DFT results

* Ga4HgSb4Te (R3m, rhombohedral), V_{Hg} defect: r2SCAN+rVV10 with HSE06 band edges acceptor ionization energy (0/-) 0.02 eV, trap depth E_c − E_t (0/-) 0.55 eV, trap level E_t − E_v (-/2-) 0.08 eV, trap depth E_c − E_t (-/2-) 0.49 eV
* Zn4TeSe3 (P-43m), Te vacancy: HSE06 hybrid DFT (remark: further charges may be stable) trap level E_t − E_v (2+/0) 1.12 eV, trap depth E_c − E_t (2+/0) 1.00 eV, trap level E_t − E_v (0/2-) 2.08 eV, trap depth E_c − E_t (0/2-) 0.05 eV
* CdInSbTe (R3m), Sb on Te's site: HSE06 hybrid DFT acceptor ionization energy (0/-) 0.03 eV, trap depth E_c − E_t (0/-) 0.78 eV
* N3TaZn2 (Cmc2_1, orthorhombic), V_{N} defect, site 8b at 0.16 0.17 0.38: DD-RSH-CAM trap level E_t − E_v (3+/2+) 0.27 eV, trap depth E_c − E_t (3+/2+) 3.78 eV, trap level E_t − E_v (2+/+) 0.96 eV, trap depth E_c − E_t (2+/+) 3.08 eV, trap level E_t − E_v (+/0) 2.88 eV, donor ionization energy (+/0) 1.17 eV
* BiLuO3 (C2/c, monoclinic), Bi_{Lu} defect, site 4c at 0.25 0.25 0: r2SCAN with HSE06 band edges (remark: further charges may be stable) trap level E_t − E_v (2+/0) 1.72 eV, trap depth E_c − E_t (2+/0) 2.38 eV
* distorted perovskite HfS3Sr, Al_{Hf} defect: r2SCAN with HSE06 band edges (remark: further charges may be stable) trap level E_t − E_v (3+/-) 0.70 eV, trap depth E_c − E_t (3+/-) 1.63 eV
* B2Ba2CaO6 (C2/m, monoclinic), H_{i} defect: r2SCAN with HSE06 band edges trap level E_t − E_v (+/-) 3.50 eV, trap depth E_c − E_t (+/-) 2.40 eV
* cubic Dy2O3, F_{O} defect: HSE06 hybrid DFT (remark: further charges may be stable; 4f levels left out) trap level E_t − E_v (+/0) 5.03 eV, donor ionization energy (+/0) 0.45 eV
* Al4CaO7 (C2/c, monoclinic), Si_{Al} defect, site 8f at 0.16 0.09 0.8: HSE06 hybrid DFT (remark: further charges may be stable) trap level E_t − E_v (+/-) 5.69 eV, trap depth E_c − E_t (+/-) 0.13 eV
* Al2GaSb3 (Cc, monoclinic), Mg_{Ga} defect: HSE06 hybrid DFT acceptor ionization energy (0/-) 0.03 eV, trap depth E_c − E_t (0/-) 1.56 eV
* Al4O7Sr (C2/c, monoclinic), O_{i} defect: HSE06 hybrid DFT (remark: further charges may be stable) acceptor ionization energy (0/-) 2.46 eV, trap depth E_c − E_t (0/-) 3.09 eV, trap level E_t − E_v (-/2-) 2.70 eV, trap depth E_c − E_t (-/2-) 2.85 eV
* cubic perovskite CaCsF3, Ca_{Cs} defect: HSE06 hybrid DFT trap level E_t − E_v (+/0) 8.12 eV, donor ionization energy (+/0) 1.12 eV, acceptor ionization energy (0/-) 8.54 eV, trap depth E_c − E_t (0/-) 0.70 eV
* GaPoBr (P21/c), Br vacancy: r2SCAN+rVV10 with HSE06 band edges trap level E_t − E_v (+/0) 1.10 eV, donor ionization energy (+/0) 1.09 eV, acceptor ionization energy (0/-) 1.23 eV, trap depth E_c − E_t (0/-) 0.97 eV
* cubic antiperovskite IK3O, Ba_{K} defect: r2SCAN+rVV10 with HSE06 band edges trap level E_t − E_v (+/0) 2.30 eV, donor ionization energy (+/0) 0.08 eV
* GaInO4Zn (P2/m, monoclinic), Al_{Zn}-H_{i} associate, an ordered alloy: PBE0 (remark: at or just beyond a band edge in HSE06) trap level E_t − E_v (2+/0) 3.52 eV, trap depth E_c − E_t (2+/0) 0.16 eV
* PS4Y (I4_1/acd, tetragonal), Cr_{Y} defect, site 8a at 0 0.25 0.38: HSE06 hybrid DFT (remark: further charges may be stable) acceptor ionization energy (0/-) 1.39 eV, trap depth E_c − E_t (0/-) 1.81 eV, trap level E_t − E_v (-/3-) 3.17 eV, trap depth E_c − E_t (-/3-) 0.04 eV